Relaxed structures from a DFT study of these cases:
- a regular Si-Si bond with added S near the interface of SiO2 on Si(001)
- a regular Si-Si bond near the interface of SiO2 on Si(001)

They can include metastable forms and reference structures, such as a clean host or a free molecule. Learned potentials proposed many of the starting structures, and made any amorphous part.

A periodic cell (H6O86SSi166, charge +1, net moment 1 μB), relaxed in HSE06:
259
Lattice="12.1738 0 0 0 12.1738 0 -0.3008 0.1299 29.8115" pbc="T T T"
O 1.052 8.362 0.019
Si 6.579 7.366 0.074
O 3.836 1.417 0.192
S 8.164 5.864 0.174
Si 9.39 11.253 0.156
Si 2.514 9.014 0.447
O 10.303 9.941 0.392
Si 2.292 0.95 0.538
Si 11.858 7.661 0.625
Si 5.295 2.002 0.664
Si 4.08 5.598 0.686
Si 7.09 10.757 0.666
Si 11.972 3.888 0.77
Si 9.688 3.111 0.941
O 10.057 0.092 1.219
Si 2.335 11.032 1.699
Si 7.046 8.772 1.94
Si 10.881 9.389 1.852
Si 6.098 0.222 1.97
Si 1.172 2.438 1.986
Si 4.793 3.817 2.012
Si 12.145 5.864 2.012
Si 3.383 7.403 1.96
Si 8.615 4.799 2.114
Si 9.758 1.287 2.302
Si 0.479 10.431 3.128
Si 4.173 11.618 3.169
Si 2.952 3.179 3.341
Si 6.63 4.384 3.331
Si 5.254 8.052 3.284
Si 9.01 9.07 3.274
Si 10.326 5.605 3.444
Si 1.694 6.688 3.386
Si 7.823 0.727 3.461
Si 11.645 1.809 3.508
Si 3.55 1.259 4.588
Si 5.999 6.233 4.641
Si 1.064 8.614 4.59
Si 8.424 10.954 4.649
Si 7.222 2.566 4.748
Si 10.905 3.697 4.73
Si 4.717 9.858 4.66
Si -0.039 12.103 4.738
Si 2.373 4.936 4.761
Si 9.632 7.384 4.774
Si 1.783 0.623 6.034
Si 5.355 1.885 6.005
Si 4.216 5.558 6.047
Si 2.899 9.196 5.994
Si 6.587 10.385 6.014
Si 10.245 11.565 6.036
Si 9.063 3.116 6.08
Si 0.535 4.329 6.086
Si 7.795 6.76 6.073
Si 11.484 8.02 6.056
Si 5.997 0.058 7.363
Si 9.653 1.247 7.379
Si 1.135 2.463 7.384
Si 4.783 3.703 7.386
Si 8.427 4.931 7.424
Si 12.09 6.169 7.401
Si 3.562 7.384 7.377
Si 7.194 8.584 7.418
Si 10.852 9.794 7.448
Si 2.352 10.995 7.408
Si 7.82 0.658 8.732
Si 11.476 1.87 8.738
Si 2.958 3.094 8.737
Si 1.749 6.75 8.746
Si 4.183 11.603 8.742
Si 6.599 4.292 8.764
Si 10.266 5.544 8.757
Si 5.379 7.96 8.771
Si 9.023 9.166 8.789
Si 0.519 10.421 8.77
Si -0.091 0.075 10.121
Si 3.562 1.264 10.09
Si 7.228 2.474 10.112
Si 10.886 3.706 10.103
Si 2.365 4.915 10.103
Si 5.978 6.112 10.132
Si 9.626 7.322 10.14
Si 1.117 8.569 10.091
Si 4.783 9.791 10.112
Si 8.421 11.018 10.106
Si 5.389 1.858 11.444
Si 2.945 9.155 11.434
Si 1.741 0.676 11.471
Si 9.054 3.115 11.464
Si 0.561 4.285 11.462
Si 4.161 5.506 11.512
Si 7.805 6.689 11.508
Si 11.474 7.94 11.45
Si 6.601 10.411 11.464
Si 10.247 11.638 11.457
Si 5.987 0.061 12.826
Si 9.669 1.307 12.817
Si 4.799 3.648 12.841
Si -0.04 6.113 12.794
Si 3.526 7.359 12.842
Si 7.178 8.559 12.782
Si 10.823 9.775 12.761
Si 2.322 10.974 12.757
Si 1.185 2.493 12.881
Si 8.433 4.872 12.915
Si 8.982 9.204 14.108
Si 0.494 10.326 14.077
Si 4.13 11.559 14.12
Si 7.819 0.754 14.156
Si 11.494 1.901 14.193
Si 10.35 5.519 14.168
Si 1.731 6.701 14.234
Si 5.367 7.979 14.157
Si 3.047 3.015 14.278
Si 6.566 4.227 14.277
Si 9.707 7.405 15.419
Si 8.365 11.07 15.425
Si -0.108 12.151 15.403
Si 5.964 6.164 15.488
Si 1.046 8.545 15.545
Si 4.76 9.785 15.53
Si 3.584 1.101 15.618
Si 10.926 3.715 15.603
Si 2.501 4.898 15.585
Si 7.135 2.39 15.743
Si 7.936 6.585 16.642
Si 10.278 11.431 16.712
Si 1.77 0.093 16.788
Si 8.896 3.551 16.848
Si 2.827 9.345 16.813
Si 6.429 10.922 16.753
Si 0.683 4.312 16.905
Si 11.243 8.454 16.867
Si 5.526 1.033 16.996
Si 4.294 5.567 17.014
O 8.303 5.059 17.105
O 10.734 9.95 17.233
O 2.322 10.816 17.304
O 0.394 5.766 17.574
H 4.78 4.332 17.696
H 10.038 0.137 17.885
O 7.829 7.614 17.901
O 3.067 8.408 18.15
O 6.861 10.142 18.142
O 1.251 0.755 18.179
O 1.059 3.337 18.159
O 9.275 3.079 18.369
O 11.334 7.825 18.37
Si 4.13 7.286 18.665
Si 11.713 6.332 18.818
Si 7.009 8.669 18.797
Si 1.58 2.079 19.024
O 10.388 5.443 18.988
O 5.523 8.061 18.961
Si 4.598 1.309 19.215
O 3.189 2.154 19.232
Si 9.672 4.117 19.554
O 4.322 11.995 19.842
O 0.438 6.325 20.138
O 5.618 2.101 20.193
O 3.707 6.715 20.156
O 7.806 8.831 20.187
O 8.357 4.593 20.329
O 0.769 1.97 20.419
O 10.723 3.379 20.496
H 2.152 10.969 20.671
O 6.044 5.71 20.76
O 10.587 0.847 21.148
O 7.994 1.439 21.083
H 2.406 7.985 21.083
Si 3.479 11.387 21.114
Si 11.529 2.174 21.169
O 8.724 11.125 21.161
Si 7.261 4.906 21.442
Si 4.706 6.348 21.403
Si 6.552 2.017 21.508
Si 8.126 9.671 21.525
Si 0.568 6.917 21.627
Si 9.108 0.425 21.665
O 1.694 8.064 21.722
O 4.24 10.128 21.791
O 6.735 3.516 22.085
O 11.333 7.556 22.065
O 3.357 0.386 22.229
O 5.066 7.69 22.216
O 4.063 5.242 22.39
O 6.755 9.779 22.36
O 9.214 8.963 22.46
O 0.886 5.644 22.576
O 7.826 5.839 22.637
Si 5.268 9.234 22.64
O 5.868 1.095 22.66
O 11.797 2.622 22.701
O 9.994 4.531 23.146
Si 4.349 1.151 23.239
Si 10.388 8.174 23.195
O 9.025 0.545 23.281
O 3.914 2.699 23.251
Si 3.911 4.247 23.655
Si 11.03 3.494 23.823
Si 8.956 5.603 23.759
Si 1.112 5.322 24.131
O 9.718 6.986 24.086
O 11.26 9.115 24.189
O 5.051 9.349 24.253
O 2.494 4.546 24.359
O 11.298 0.212 24.451
Si 9.86 0.927 24.597
O 4.263 0.437 24.701
O -0.069 4.348 24.677
O 10.144 2.511 24.756
O 5.049 4.494 24.791
O 1.159 6.723 24.928
O 1.712 11.983 24.943
O 8.291 4.993 25.093
O 4.836 7.009 25.316
Si 5.471 8.473 25.544
Si 0.233 12.125 25.578
O 7.092 8.46 25.749
Si 11.204 9.35 25.79
Si 3.091 12.258 25.757
O 9.083 0.407 25.904
Si 4.992 5.561 26.005
O 9.626 9.385 26.122
O -0.218 10.712 26.257
Si 1.146 7.369 26.402
O 2.297 8.495 26.542
O 0.305 1.254 26.572
Si 7.86 5.008 26.629
O 11.894 8.115 26.586
O 2.901 1.362 26.74
Si 8.151 9.21 26.713
O 3.293 10.988 26.731
O 6.391 5.66 26.82
O 4.847 9.005 26.943
O 3.778 5.176 26.996
O 7.573 10.689 27.009
O 7.66 3.529 27.218
Si 8.338 12.103 27.234
Si 3.337 9.479 27.286
Si 1.539 1.887 27.442
O 9.04 5.871 27.386
O 1.694 3.508 27.541
O 1.363 6.152 27.453
O 7.281 1.032 27.744
Si 2.399 4.952 27.81
O 8.369 8.326 28.084
Si 7.345 2.5 28.415
Si 9.166 6.994 28.534
O 9.382 11.878 28.451
O 1.268 1.225 28.899
O 3.074 9.4 28.886
O 5.935 2.645 29.218
H -0.142 4.276 29.168
O 10.595 7.3 29.165
H 6.012 10.645 29.235
O 8.591 2.693 29.424
O 2.754 5.096 29.391
O 5.015 6.494 29.717

A periodic cell (H6O86SSi166), relaxed in HSE06:
259
Lattice="12.1738 0 0 0 12.1738 0 -0.3008 0.1299 29.8115" pbc="T T T"
O 1.055 8.322 0.014
O 3.8 1.348 0.238
Si 9.365 11.243 0.196
O 5.786 6.014 0.266
Si 2.531 8.97 0.408
Si 2.24 0.922 0.546
O 10.395 10.031 0.459
Si 11.833 7.625 0.589
Si 5.28 1.885 0.699
Si 4.287 5.518 0.738
Si 7.098 10.554 0.728
Si 11.883 3.882 0.757
Si 9.53 3.235 0.87
Si 7.168 6.676 0.882
O 9.902 0.202 1.203
Si 2.302 10.982 1.692
Si 3.454 7.36 1.915
Si 10.878 9.346 1.882
Si 6.086 0.084 1.984
Si 1.08 2.41 1.975
Si 8.384 4.969 1.967
Si 12.082 5.846 2.009
Si 4.749 3.686 2.084
Si 7.048 8.632 2.152
Si 9.627 1.398 2.284
Si 0.465 10.384 3.15
Si 4.129 11.571 3.184
Si 1.702 6.649 3.321
Si 2.869 3.111 3.356
Si 6.595 4.31 3.378
Si 10.192 5.567 3.37
Si 5.193 8.037 3.403
Si 9.013 9.083 3.36
Si 7.761 0.712 3.488
Si 11.549 1.797 3.491
Si 3.494 1.21 4.606
Si 1.066 8.557 4.585
Si 10.835 3.703 4.703
Si 2.33 4.91 4.747
Si 5.943 6.17 4.68
Si 4.65 9.85 4.727
Si 8.41 10.965 4.691
Si 12.079 12.088 4.721
Si 7.155 2.524 4.8
Si 9.608 7.334 4.783
Si 1.722 0.593 6.04
Si 5.291 1.847 6.038
Si 11.47 7.968 6.049
Si 2.845 9.171 6.041
Si 6.555 10.374 6.035
Si 9.024 3.09 6.088
Si 0.478 4.314 6.064
Si 4.159 5.516 6.073
Si 7.758 6.731 6.081
Si 10.223 11.557 6.067
Si 5.954 0.032 7.392
Si 9.63 1.238 7.402
Si 1.092 2.452 7.375
Si 4.733 3.671 7.413
Si 8.393 4.907 7.435
Si 12.065 6.138 7.414
Si 3.524 7.352 7.401
Si 7.162 8.559 7.425
Si 10.83 9.756 7.44
Si 2.29 10.975 7.433
Si 7.79 0.642 8.744
Si 11.45 1.86 8.754
Si 2.908 3.069 8.752
Si 6.564 4.27 8.774
Si 10.235 5.524 8.767
Si 1.715 6.722 8.77
Si 5.349 7.937 8.782
Si 8.998 9.142 8.787
Si 0.47 10.394 8.793
Si 4.135 11.577 8.758
Si 12.049 0.059 10.134
Si 3.524 1.243 10.104
Si 7.203 2.458 10.124
Si 10.862 3.693 10.118
Si 2.334 4.891 10.124
Si 5.953 6.092 10.143
Si 9.602 7.306 10.149
Si 1.085 8.546 10.11
Si 4.75 9.768 10.125
Si 8.398 10.998 10.108
Si 5.362 1.841 11.448
Si 2.915 9.137 11.448
Si 1.707 0.657 11.487
Si 9.031 3.101 11.475
Si 0.533 4.269 11.483
Si 4.136 5.489 11.524
Si 7.782 6.674 11.516
Si 11.444 7.921 11.471
Si 6.577 10.395 11.467
Si 10.217 11.622 11.467
Si 9.646 1.292 12.825
Si 4.783 3.632 12.847
Si -0.062 6.096 12.815
Si 7.16 8.547 12.79
Si 10.804 9.765 12.776
Si 2.297 10.959 12.77
Si 5.969 12.222 12.831
Si 1.155 2.476 12.899
Si 8.417 4.861 12.924
Si 3.503 7.344 12.852
Si 8.965 9.191 14.121
Si 0.475 10.317 14.098
Si 4.111 11.549 14.122
Si 7.802 0.747 14.164
Si 11.466 1.88 14.212
Si 10.331 5.499 14.188
Si 1.713 6.69 14.248
Si 5.346 7.975 14.162
Si 3.031 3.001 14.278
Si 6.551 4.22 14.28
Si 9.706 7.395 15.432
Si 8.352 11.063 15.432
Si -0.12 12.141 15.434
Si 5.955 6.161 15.485
Si 4.745 9.783 15.536
Si 3.572 1.093 15.619
Si 10.898 3.689 15.626
Si 2.497 4.883 15.585
Si 1.036 8.538 15.561
Si 7.126 2.393 15.749
Si 7.925 6.591 16.64
Si 10.26 11.415 16.732
Si 1.769 0.095 16.809
Si 2.817 9.344 16.825
Si 6.412 10.934 16.751
Si 8.868 3.557 16.887
Si 0.673 4.293 16.888
Si 11.241 8.444 16.89
Si 5.517 1.048 16.991
Si 4.29 5.564 17.012
O 8.277 5.068 17.121
O 10.709 9.932 17.259
O 2.307 10.812 17.324
O 0.358 5.766 17.502
H 4.781 4.335 17.702
H 10.013 0.119 17.905
O 7.829 7.64 17.885
O 6.843 10.165 18.145
O 1.291 0.778 18.205
O 1.053 3.356 18.174
O 3.07 8.406 18.159
O 9.209 3.108 18.425
O 11.367 7.819 18.394
Si 4.144 7.286 18.658
Si 11.735 6.307 18.793
Si 7.012 8.691 18.788
Si 1.607 2.112 19.04
O 10.397 5.443 18.976
O 5.535 8.066 18.956
Si 4.618 1.357 19.209
O 3.218 2.22 19.238
Si 9.68 4.139 19.592
O 4.313 12.048 19.822
O 0.525 6.22 20.067
O 3.742 6.698 20.144
O 5.669 2.114 20.187
O 7.833 8.867 20.161
O 0.812 1.993 20.445
O 8.436 4.66 20.448
O 10.763 3.382 20.477
H 2.169 11.015 20.705
O 6.11 5.743 20.803
H 2.398 7.985 21.04
O 8.066 1.5 21.095
Si 3.517 11.411 21.105
O 10.636 0.862 21.184
Si 11.566 2.198 21.188
O 8.723 11.175 21.164
Si 4.738 6.356 21.399
Si 6.604 2.037 21.504
Si 7.301 4.938 21.534
Si 8.174 9.695 21.504
Si 0.592 6.845 21.551
O 1.659 8.047 21.65
Si 9.148 0.457 21.692
O 4.318 10.126 21.67
O 11.296 7.409 21.888
O 6.751 3.528 22.105
O 5.071 7.705 22.205
O 3.445 0.354 22.276
O 4.075 5.242 22.357
O 9.327 9.002 22.367
O 6.816 9.746 22.366
O 5.951 1.077 22.641
O 0.929 5.626 22.558
Si 5.298 9.253 22.594
O 11.816 2.686 22.707
O 7.799 5.831 22.789
Si 10.493 8.157 23.056
O 4.017 2.696 23.216
O 10.005 4.588 23.194
O 9.063 0.562 23.31
Si 4.447 1.148 23.255
Si 3.958 4.241 23.624
Si 11.049 3.544 23.842
Si 8.999 5.665 23.859
O 11.568 9.032 23.911
O 9.781 7.068 24.041
Si 1.17 5.31 24.115
O 5.008 9.431 24.182
O 2.52 4.471 24.305
O 11.384 0.326 24.402
Si 9.916 0.968 24.615
O 4.398 0.494 24.744
O -0.036 4.386 24.689
O 5.095 4.547 24.738
O 10.158 2.56 24.762
O 1.281 6.701 24.91
O 1.848 12.16 24.862
O 4.961 7.079 25.236
O 8.468 5.119 25.279
O 9.77 9.81 25.418
Si 5.54 8.569 25.451
O 7.171 8.603 25.453
Si 11.369 9.447 25.475
Si 0.36 12.234 25.487
Si 3.187 0.16 25.769
Si 5.043 5.634 25.939
O 9.193 0.473 25.956
O -0.008 10.747 26.041
Si 8.457 9.26 26.193
Si 1.191 7.417 26.352
O -0.229 8.216 26.39
O 0.406 1.326 26.529
O 2.367 8.519 26.487
O 3.305 11.029 26.711
O 2.992 1.418 26.779
Si 7.842 4.944 26.754
O 6.399 5.666 26.811
O 3.765 5.297 26.857
O 4.917 9.082 26.859
O 7.828 10.574 26.915
O 9.229 8.084 26.987
O 7.496 3.418 27.142
Si 3.396 9.507 27.244
Si 8.426 12.048 27.23
Si 1.613 1.954 27.451
O 1.381 6.229 27.461
O 1.78 3.579 27.571
O 7.28 0.906 27.719
Si 2.47 5.05 27.788
O 8.9 5.592 27.822
Si 9.229 7.123 28.27
Si 7.281 2.391 28.372
O 9.405 11.859 28.495
O 3.087 9.391 28.839
O 1.275 1.268 28.882
O 10.583 7.26 29.138
S 7.566 8.009 29.125
O 5.89 2.498 29.216
H -0.168 4.261 29.168
O 8.535 2.684 29.349
O 2.996 5.215 29.314
H 5.989 10.504 29.307

A periodic cell (H6O86SSi166, charge +1, net moment 1 μB), relaxed in HSE06:
259
Lattice="12.1738 0 0 0 12.1738 0 -0.3008 0.1299 29.8115" pbc="T T T"
O 1.088 8.359 0.017
Si 6.507 7.418 0.08
Si 9.385 11.28 0.144
O 3.82 1.403 0.199
Si 2.547 9.013 0.436
O 10.285 9.962 0.386
Si 2.275 0.936 0.537
Si 11.876 7.66 0.579
Si 5.273 1.986 0.685
Si 11.965 3.885 0.734
Si 4.15 5.539 0.689
S 8.494 6.562 0.677
Si 7.082 10.801 0.654
Si 9.662 3.138 0.853
O 10.051 0.143 1.182
Si 2.334 11.021 1.699
Si 10.867 9.372 1.827
Si 3.427 7.383 1.918
Si 6.086 0.227 1.992
Si 1.147 2.429 1.974
Si 12.117 5.858 1.985
Si 6.987 8.869 1.983
Si 4.767 3.778 2.054
Si 8.591 4.792 2.055
Si 9.735 1.332 2.271
Si 0.469 10.411 3.112
Si 4.161 11.61 3.177
Si 6.625 4.386 3.32
Si 1.705 6.669 3.334
Si 5.233 8.055 3.307
Si 8.994 9.078 3.267
Si 2.918 3.152 3.354
Si 10.312 5.533 3.438
Si 7.827 0.733 3.458
Si 11.624 1.805 3.496
Si 3.539 1.246 4.598
Si 6.003 6.231 4.64
Si 1.073 8.591 4.562
Si 8.433 10.959 4.65
Si 7.228 2.574 4.743
Si 2.365 4.935 4.749
Si 9.623 7.355 4.735
Si 4.705 9.862 4.678
Si -0.048 12.092 4.717
Si 10.922 3.679 4.751
Si 1.768 0.613 6.031
Si 5.355 1.887 5.997
Si 4.212 5.555 6.037
Si 11.48 7.998 6.021
Si 2.884 9.189 5.995
Si 6.59 10.389 6.011
Si 10.249 11.565 6.036
Si 9.066 3.112 6.084
Si 0.545 4.325 6.095
Si 7.801 6.758 6.067
Si 5.996 0.06 7.359
Si 9.654 1.244 7.383
Si 1.141 2.457 7.386
Si 4.782 3.703 7.38
Si 8.428 4.93 7.423
Si 12.088 6.167 7.396
Si 3.56 7.38 7.373
Si 7.197 8.584 7.411
Si 10.855 9.777 7.426
Si 2.34 10.989 7.408
Si 7.82 0.657 8.732
Si 11.478 1.871 8.738
Si 2.962 3.089 8.737
Si 1.748 6.747 8.743
Si 4.178 11.602 8.734
Si 6.599 4.293 8.761
Si 10.267 5.544 8.756
Si 5.381 7.959 8.764
Si 9.028 9.164 8.78
Si 0.509 10.41 8.766
Si -0.093 0.071 10.116
Si 3.565 1.261 10.089
Si 7.229 2.475 10.111
Si 10.889 3.706 10.101
Si 2.366 4.913 10.1
Si 5.98 6.112 10.128
Si 9.628 7.323 10.137
Si 1.118 8.566 10.09
Si 4.785 9.792 10.106
Si 8.425 11.017 10.102
Si 5.391 1.857 11.443
Si 2.947 9.156 11.43
Si 1.74 0.674 11.467
Si 9.057 3.116 11.462
Si 0.563 4.286 11.46
Si 4.163 5.506 11.51
Si 7.807 6.69 11.505
Si 11.474 7.94 11.451
Si 6.603 10.414 11.46
Si 10.248 11.641 11.456
Si 5.992 0.063 12.828
Si 9.672 1.311 12.819
Si 4.802 3.648 12.841
Si -0.039 6.112 12.793
Si 3.529 7.36 12.838
Si 7.181 8.562 12.777
Si 10.827 9.779 12.759
Si 2.325 10.976 12.754
Si 1.184 2.493 12.878
Si 8.438 4.873 12.912
Si 8.985 9.21 14.104
Si 0.498 10.331 14.076
Si 4.132 11.56 14.118
Si 7.824 0.761 14.162
Si 11.496 1.908 14.198
Si 10.354 5.521 14.169
Si 1.733 6.702 14.23
Si 5.37 7.984 14.152
Si 3.046 3.016 14.275
Si 6.574 4.228 14.272
Si 9.713 7.411 15.414
Si 8.367 11.073 15.425
Si -0.102 12.156 15.404
Si 5.972 6.166 15.474
Si 1.052 8.549 15.541
Si 4.763 9.787 15.53
Si 3.585 1.103 15.616
Si 10.929 3.722 15.615
Si 2.502 4.899 15.582
Si 7.148 2.402 15.753
Si 7.939 6.598 16.632
Si 10.281 11.436 16.708
Si 1.774 0.094 16.794
Si 2.83 9.344 16.815
Si 6.43 10.931 16.752
Si 8.904 3.572 16.874
Si 0.689 4.319 16.915
Si 11.25 8.461 16.862
Si 5.53 1.043 16.988
Si 4.301 5.574 16.995
O 8.316 5.083 17.119
O 10.739 9.956 17.23
O 2.323 10.815 17.308
O 0.407 5.77 17.594
H 4.787 4.337 17.677
H 10.04 0.142 17.882
O 7.826 7.639 17.88
O 6.854 10.159 18.148
O 1.261 0.754 18.189
O 1.058 3.335 18.165
O 3.065 8.407 18.152
O 9.281 3.124 18.403
O 11.353 7.842 18.368
Si 4.132 7.277 18.656
Si 11.747 6.36 18.839
Si 7.002 8.679 18.789
Si 1.585 2.081 19.031
O 10.425 5.475 19.05
O 5.521 8.066 18.953
Si 4.606 1.322 19.205
O 3.195 2.162 19.234
Si 9.694 4.149 19.596
O 4.327 12.002 19.827
O 0.508 6.407 20.138
O 3.736 6.638 20.108
O 5.627 2.105 20.189
O 7.812 8.828 20.174
O 0.782 1.97 20.432
O 8.399 4.628 20.401
O 10.747 3.387 20.518
H 2.162 10.972 20.655
O 6.069 5.705 20.8
O 10.598 0.845 21.144
O 8.002 1.429 21.065
Si 3.495 11.395 21.097
Si 11.54 2.172 21.183
O 8.741 11.117 21.153
H 1.959 8.664 21.334
Si 4.697 6.339 21.386
Si 6.563 2.007 21.501
Si 7.274 4.905 21.498
Si 8.127 9.669 21.513
Si 9.118 0.42 21.654
Si 0.594 6.91 21.661
O 4.225 10.119 21.769
O 1.807 7.936 21.936
O 11.34 7.573 22.018
O 6.752 3.495 22.1
O 3.36 0.38 22.219
O 5.066 7.688 22.186
O 6.746 9.788 22.331
O 4.055 5.238 22.383
O 9.205 8.952 22.456
O 5.877 1.069 22.641
O 0.843 5.615 22.592
Si 5.264 9.225 22.613
O 11.793 2.606 22.723
O 7.804 5.809 22.735
Si 4.362 1.14 23.227
O 3.94 2.689 23.23
O 9.986 4.517 23.192
Si 10.404 8.178 23.168
O 9.025 0.544 23.269
Si 3.918 4.235 23.638
Si 8.976 5.607 23.82
Si 11.027 3.474 23.85
Si 1.113 5.287 24.142
O 9.763 6.991 24.077
O 11.288 9.125 24.149
O 5.051 9.348 24.225
O 2.492 4.501 24.339
O 11.287 0.197 24.455
Si 9.847 0.91 24.597
O 4.268 0.43 24.689
O -0.065 4.319 24.705
O 10.137 2.49 24.778
O 5.053 4.487 24.777
O 1.187 6.684 24.938
O 1.713 11.989 24.925
O 8.387 5.064 25.217
O 4.844 7.004 25.281
Si 5.48 8.468 25.51
Si 0.237 12.122 25.57
O 7.103 8.447 25.699
Si 3.094 12.253 25.743
Si 11.222 9.347 25.754
O 9.048 0.387 25.888
Si 4.989 5.562 25.982
O 9.639 9.389 26.065
O -0.2 10.701 26.244
Si 1.155 7.352 26.401
O 11.903 8.105 26.543
O 2.308 8.476 26.544
O 0.311 1.251 26.563
O 2.906 1.351 26.735
Si 7.822 4.974 26.707
Si 8.172 9.179 26.667
O 3.293 10.976 26.707
O 6.369 5.666 26.828
O 4.86 8.998 26.912
O 3.761 5.188 26.957
O 7.579 10.643 27.002
O 7.538 3.464 27.167
Si 8.317 12.069 27.22
Si 3.353 9.47 27.268
Si 1.545 1.879 27.439
O 1.707 3.5 27.546
O 1.358 6.146 27.471
O 7.235 0.97 27.74
O 8.929 5.702 27.678
Si 2.408 4.949 27.806
O 8.405 8.264 28.006
Si 7.295 2.447 28.389
O 9.374 11.876 28.431
Si 9.201 6.992 28.595
O 1.265 1.211 28.891
O 3.105 9.399 28.872
O 10.701 7.318 29.048
H -0.119 4.264 29.139
O 5.915 2.609 29.234
H 5.998 10.675 29.23
O 8.577 2.679 29.347
O 2.815 5.096 29.372
O 5.237 6.243 29.8
